DFT results

* InAl2P2As [P3m1], Se substituting for P (next to 3 Al and 1 In), 12.5% Se: mBJ (remark: doubtful) total spin magnetic moment of the cell 0.333 μB, largest atomic spin magnetic moment 0.009 μB